First-principles data

Calculations on CoNb3O24P6 (P1, No. 1) with r²SCAN+U yield a density of states effective mass for electrons of 10 m₀, an effective density of states in the conduction band at 300 K of 8.2e+20 per cm³, a separation between the lowest conduction band and the next one of the same spin of 0.10 eV, an energy of the opposite-spin conduction band minimum above the CBM of 1.49 eV, an effective hole mass of 15 m₀ and a density of states effective mass of holes of 13 m₀.
With r²SCAN+rVV10, we obtain for As2S2Se (R-3m, No. 166) a density of states effective mass for electrons of 0.69 m₀, an effective density of states in the conduction band at 300 K of 1.4e+19 per cm³, an energy separation to the next conduction band of 0.19 eV, an effective hole mass of 0.56 m₀, a density of states effective mass of holes of 2.4 m₀ and an effective density of states at the valence band edge at 300 K of 9.5e+19 per cm³.
With DFT (r2SCAN), we obtain for ClLaNb2O6 (Pnma, No. 62) a density of states effective mass for electrons of 1.0 m₀, an effective density of states in the conduction band at 300 K of 2.6e+19 per cm³, an energy separation to the next conduction band of 0.15 eV, an effective hole mass of 5.9 m₀, a density of states effective mass of holes of 6.6 m₀ and an effective density of states at the valence band edge at 300 K of 4.3e+20 per cm³.
With DFT (r2SCAN), we obtain for O3OsRb (P63/mmc, No. 194) a density of states effective mass for electrons of 4.3 m₀, an effective density of states in the conduction band at 300 K of 2.2e+20 per cm³, a separation between the lowest conduction band and the next one of the same spin of 0.00 eV, an effective hole mass of 1.5 m₀, a density of states effective mass of holes of 6.0 m₀ and an effective density of states at the valence band edge at 300 K of 3.6e+20 per cm³.
With DFT (r2SCAN), we obtain for F12PtRb2Zn3 (R-3m, No. 166) a density of states effective mass for electrons of 18 m₀, an effective density of states in the conduction band at 300 K of 1.9e+21 per cm³, an energy separation to the next conduction band of 0.00 eV, an effective hole mass of 1.6 m₀, a density of states effective mass of holes of 3.6 m₀ and an effective density of states at the valence band edge at 300 K of 1.7e+20 per cm³.
Calculations on BiNd3S8Tl4 (R-3m, No. 166) with r²SCAN+rVV10 yield a density of states effective mass for electrons of 0.78 m₀, an effective density of states in the conduction band at 300 K of 1.7e+19 per cm³, an energy separation to the next conduction band of 0.00 eV, an effective hole mass of 0.38 m₀, a density of states effective mass of holes of 0.39 m₀ and an effective density of states at the valence band edge at 300 K of 6e+18 per cm³.
Calculations on Ba8Mn8O23 (Amm2, No. 38) with r²SCAN+U yield a density of states effective mass for electrons of 15 m₀, an effective density of states in the conduction band at 300 K of 1.4e+21 per cm³, a separation between the lowest conduction band and the next one of the same spin of 0.00 eV, an effective hole mass of 19 m₀, a density of states effective mass of holes of 9.5 m₀ and an effective density of states at the valence band edge at 300 K of 7.4e+20 per cm³.
Calculations on F3KRb2 (Immm, No. 71) with DFT (r2SCAN) yield a density of states effective mass for electrons of 0.50 m₀, an effective density of states in the conduction band at 300 K of 8.9e+18 per cm³, an energy separation to the next conduction band of 2.27 eV, an effective hole mass of 4.2 m₀, a density of states effective mass of holes of 18 m₀ and an effective density of states at the valence band edge at 300 K of 2e+21 per cm³.
Calculations on Ca2CoO4 (P21/c, No. 14) with r²SCAN+U yield a density of states effective mass for electrons of 19 m₀, an effective density of states in the conduction band at 300 K of 2.1e+21 per cm³, a separation between the lowest conduction band and the next one of the same spin of 0.00 eV, an effective hole mass of 10 m₀, a density of states effective mass of holes of 8.5 m₀ and an effective density of states at the valence band edge at 300 K of 6.2e+20 per cm³.
With r²SCAN+U, we obtain for CoO6PtTa (P42nm, No. 102) a density of states effective mass for electrons of 0.76 m₀, an effective density of states in the conduction band at 300 K of 1.7e+19 per cm³, an energy separation to the next conduction band of 0.16 eV, an effective hole mass of 4.4 m₀, a density of states effective mass of holes of 4.7 m₀ and an effective density of states at the valence band edge at 300 K of 2.6e+20 per cm³.
With DFT (r2SCAN), we obtain for MnGa2PoO8 (Cmmm) a density of states effective mass for electrons of 0.35 m₀, an effective density of states in the conduction band at 300 K of 5.3e+18 per cm³, a separation between the lowest conduction band and the next one of the same spin of 1.52 eV, an effective hole mass of 3.5 m₀, a density of states effective mass of holes of 3.9 m₀ and an effective density of states at the valence band edge at 300 K of 1.9e+20 per cm³.
Calculations on CsNaNpTe3 (P21/m, No. 11) with r²SCAN+rVV10 yield a density of states effective mass for electrons of 12 m₀, an effective density of states in the conduction band at 300 K of 1e+21 per cm³, a separation between the lowest conduction band and the next one of the same spin of 0.06 eV, an effective hole mass of 3.0 m₀, a density of states effective mass of holes of 4.6 m₀ and an effective density of states at the valence band edge at 300 K of 2.5e+20 per cm³.
Calculations on Br5ClHfTl2 (I4mm, No. 107) with r²SCAN+rVV10 yield a density of states effective mass for electrons of 1.7 m₀, an effective density of states in the conduction band at 300 K of 5.7e+19 per cm³, an energy separation to the next conduction band of 0.04 eV, an effective hole mass of 1.2 m₀, a density of states effective mass of holes of 4.0 m₀ and an effective density of states at the valence band edge at 300 K of 2e+20 per cm³.
With DFT (r2SCAN), we obtain for K4O(NO2)2 (Ccce) a density of states effective mass for electrons of 21 m₀, an effective density of states in the conduction band at 300 K of 2.4e+21 per cm³, an energy separation to the next conduction band of 0.00 eV, an effective hole mass of 2.0 m₀, a density of states effective mass of holes of 7.1 m₀ and an effective density of states at the valence band edge at 300 K of 4.7e+20 per cm³.
With r²SCAN+rVV10, we obtain for Ba4PdBi2Sb2 (C2/m) a density of states effective mass for electrons of 1.2 m₀, an effective density of states in the conduction band at 300 K of 3.2e+19 per cm³, an energy separation to the next conduction band of 0.29 eV, an effective hole mass of 0.30 m₀, a density of states effective mass of holes of 0.35 m₀ and an effective density of states at the valence band edge at 300 K of 5.2e+18 per cm³.
With DFT (r2SCAN), we obtain for Ce2Na3S6Ti (C2/m, No. 12) a density of states effective mass for electrons of 4.7 m₀, an effective density of states in the conduction band at 300 K of 2.5e+20 per cm³, a separation between the lowest conduction band and the next one of the same spin of 0.03 eV, a density of states effective mass of holes of 27 m₀, an effective density of states at the valence band edge at 300 K of 3.5e+21 per cm³ and an energy separation to the next valence band of the same spin of 0.02 eV.